Calculated properties

* orthorhombic Ag2HgPbSe4 [Pmn21]: GGA-PBEsol enthalpy of formation -0.11 eV/atom